With SevenNet-l3i5 (machine-learned potential), we obtain for stishovite (silica) an energy per atom referenced to the C2/c structure of 194.8 meV atom⁻¹.